Calculated properties

According to HSE06 hybrid DFT, the V_Sc^× defect (site 1 of 2) in trigonal Sc3GaAl2N6 in P-3m1 (periodic cell with 48 atoms) (remark: doubtful: the moment doesn't fit the electron count, so bands are partly filled on this k-mesh) has a calculated largest eigenvalue gap in the neighborhood of the Fermi level of 1.420 eV, a calculated energy gap between occupied and unoccupied states of 0.000 eV, a net spin magnetic moment per cell of 2.5 μ_B and a largest local spin magnetic moment μ_spin of 0.312 μ_B. According to DFT (PBEsol), the (001) surface of MoCo2 in Cmcm (6.1 Å film) has a total magnetic moment per atom of 0.31 μ_B/atom. At the HSE06 hybrid DFT level, the Cr_Mo defect in hexagonal ZrWMo2S8 in P-6m2 (sublattice concentration 1/6) (remark: doubtful: it includes the strain energy of another functional's geometry) shows an energy of substitution of 2.28 eV. According to DFT (PBEsol), a (100) film of YZrGe (about 8 Å thick (on the ordered crystal's own axes), with Dy for the outermost Y) has a mean distance to the closest neighbouring atom of 2.844 Å, a thickness t measured between outermost atomic centres of 6.248 Å and a substituent–host NN distance in the slab of 2.924 Å. At the N12-SX level, a film with its surfaces parallel to the (10-10) planes of AlSiO3 (slab thickness of about 8 Å, indexed in the ordered cell, O atoms nearest the surface replaced with Te) shows a calculated smallest valence-to-conduction band gap at the same k-point of 1.746 eV. At the optB88-vdW level, a (0 1 0) slab of orthorhombic TaRh2 in Cmmm (d_slab = 11.9 Å) shows a DOS near E_F (about ±0.2 eV) of 0.619 states/eV per atom. According to HSE06 hybrid DFT, the Cd_Au defect in monoclinic CsAuNH3 in C2/c (sublattice concentration 1/8) (remark: doubtful) has a calculated largest eigenvalue gap in the neighborhood of the Fermi level of 0.428 eV, a net spin magnetic moment per cell of 0.500 μ_B and a largest local spin magnetic moment μ_spin of 0.026 μ_B. According to r2SCAN meta-GGA, the V_Ca^× defect in tetragonal Ba2CaAu in P4/mmm (periodic cell with 32 atoms) has a DOS near E_F (about ±0.4 eV) of 1.011 states/eV per atom. At the PET-OMat-S (machine-learned potential) level, rhombohedral Mg12CSe11 in R3 (well-separated dopants) shows a pair binding energy (negative = bound) of 0.660 eV. At the HSE06 hybrid DFT level, the N_O defect (site 2 of 5) in monoclinic TaTi5O12 in C2/m (sublattice concentration 1/24) shows a DOS near E_F (about ±0.4 eV) of 0.313 states/eV per atom. According to DFT (PBEsol), a (1 1 0) slab of tetragonal VPd in P4/mmm (d_slab = 7.5 Å) has a mean distance to the closest neighbouring atom of 2.592 Å, a slab thickness between the outermost nuclei of 5.630 Å and a shortest interatomic distance of 2.559 Å. According to HLE17, a (1 0 0) slab of tetragonal ordered CsCl0.75Br0.25 in I4/mmm (d_slab = 7.0 Å) has a calculated bandgap energy of 5.59 eV. According to PBEsol+DMFT, corundum-type Ti2O3 in R-3c has a maximum PM-phase persistent d-shell moment of 0.170 μ_B and an instantaneous d-shell moment (maximum over sites) of 1.330 μ_B. According to DFT-LDA, a two-dimensional (2D) nanosheet of orthorhombic Ga2Te5 in Cmc2_1 (2 monolayers) (remark: doubtful) has an electron affinity of 4.38 eV. According to r2SCAN+SOC, a (1 1 0) slab of tetragonal ordered Mg0.8Zn0.2In in P4/mmm (d_slab = 4.5 Å) (remark: doubtful: it includes the strain energy of another functional's geometry) has a γ_surf of 0.64 J m-2. At the OFR2 level, the Co_Ti^× defect in tetragonal TiMnIr2Co2Al2 in P-4m2 (periodic cell with 32 atoms) shows a DOS near E_F (about ±0.4 eV) of 0.382 states/eV per atom, a spin polarization P close to the Fermi level of 37.06 %, a net spin magnetic moment per cell of 23.06 μ_B and a largest local spin magnetic moment μ_spin of 3.270 μ_B. At the optB88-vdW level, trigonal Sn3WSe8 in P-3m1 (remark: doubtful: it includes the strain energy of another functional's geometry) shows a ΔE_mix vs. P-3m1 SnSe2 and P-3m1 WSe2 of 18.89 meV atom⁻¹. According to r2SCAN-L, monoclinic Pt2Se3 in C2/m has a DOS near E_F (about ±0.4 eV) of 0.287 states/eV per atom. At the r2SCAN meta-GGA level, the Ag_V defect (12-fold site) in tetragonal V5Se4 in I4/m (sublattice concentration 1/15) shows a DOS near E_F (about ±0.4 eV) of 0.759 states/eV per atom. At the SG4 level, a two-dimensional (2D) nanosheet of orthorhombic BiSbSe3 in Pmn2_1 (2 monolayers) shows a harmonic average of the effective mass of holes over crystal directions of 0.659 m₀. At the BEEF-vdW level, monoclinic SnTiNb2S8 in C2 shows a DOS near E_F (about ±0.4 eV) of 0.438 states/eV per atom. At the r2SCAN meta-GGA level, orthorhombic CsRb3Tl2Cl10 in Pmm2 shows an effective mass of electrons of 0.65 m₀. At the HSE06 hybrid DFT level, orthorhombic AuIn3 in Pmmn shows a calculated bandgap energy of 0.00 eV. According to r2SCAN meta-GGA, Ba2SrMnS4O2 in I4/mmm (remark: doubtful: it includes the strain energy of another functional's geometry) has a ΔE_mix vs. Fm-3m Ba2SrMnO6 and Fm-3m Ba2SrMnS6 of 36.46 meV atom⁻¹.